Relaxed structures from a DFT study of the aqueous oxidation of the Si-Si bond of SiH(OH)-SiH2 in the ring SiH(OH)(SiH2)3 (a cluster model of amorphous silicon) by H2O2; 3 further explicit waters

They can include metastable forms and fragments. Learned potentials proposed many of the starting structures.

The reactants' complex (16 H, 6 O and 4 Si atoms, singlet), relaxed in B3LYP-D4 in a continuum of water:
26
pbc="F F F"
O -0.218 -1.429 0.434
Si 0.685 -0.552 1.522
Si 3.041 -0.432 1.366
Si 2.86 1.695 2.391
Si 0.642 1.812 1.57
O -2.879 0.474 0.225
O -2.858 -0.953 0.022
O -0.05 -0.984 -2.186
O -1.411 1.404 -1.841
O -2.6 -1.762 -2.647
H -0.04 -1.294 -0.539
H 0.304 -1.061 2.866
H 3.882 -1.482 1.999
H 3.47 -0.256 -0.05
H 2.905 1.6 3.875
H 3.809 2.745 1.938
H -0.396 2.518 2.367
H 0.669 2.387 0.196
H -2.36 0.827 -0.553
H -1.936 -1.202 0.298
H -0.889 -1.404 -2.508
H 0.66 -1.27 -2.78
H -0.786 0.667 -2.024
H -0.855 2.134 -1.527
H -2.825 -1.48 -1.731
H -2.823 -2.705 -2.683

The products' complex (16 H, 6 O and 4 Si atoms, singlet), relaxed in B3LYP-D4 in a continuum of water:
26
pbc="F F F"
O 1.351 0.755 -1.59
Si 1.553 -0.79 -1.044
Si 0.006 -2.278 -2.004
Si -2.192 -1.568 -1.564
Si -2.446 -1.213 0.747
O 1.284 -0.876 0.591
O -1.243 -0.187 1.284
O 1.475 3.104 1.283
O 2.706 0.801 2.055
O -0.609 2.064 -0.204
H 0.589 1.265 -1.218
H 2.964 -1.125 -1.362
H 0.236 -2.359 -3.474
H 0.199 -3.643 -1.436
H -2.439 -0.288 -2.284
H -3.18 -2.572 -2.049
H -3.723 -0.533 1.076
H -2.392 -2.507 1.48
H 1.848 -0.29 1.184
H -0.307 -0.482 1.127
H 1.132 3.649 2.008
H 0.679 2.822 0.773
H 2.593 0.677 3.009
H 2.268 1.667 1.846
H -1.003 1.352 0.353
H -1.352 2.555 -0.585

An intermediate (16 H, 6 O and 4 Si atoms, singlet), relaxed in B3LYP-D4 in a continuum of water:
26
pbc="F F F"
O -1.369 0.156 1.612
Si -0.156 -0.936 1.06
Si 1.66 -0.328 2.662
Si 3.204 -1.274 1.155
Si 1.639 -0.714 -0.506
O -2.669 -1.581 -0.005
O -1.281 -1.272 -0.38
O -1.771 0.611 -1.984
O 0.237 1.453 -3.401
O -2.208 2.189 -0.017
H -1.201 0.52 2.493
H -0.276 -2.329 1.587
H 2.04 1.116 2.811
H 1.709 -0.891 4.05
H 3.348 -2.751 1.294
H 4.565 -0.686 1.016
H 1.628 -1.408 -1.829
H 1.832 0.742 -0.798
H -2.852 -0.878 0.652
H 1.065 1.452 -2.893
H -1.5 -0.206 -1.391
H -0.967 0.915 -2.527
H -3.146 2.378 0.141
H 0.413 0.88 -4.166
H -1.988 1.337 -1.292
H -1.956 1.505 0.655
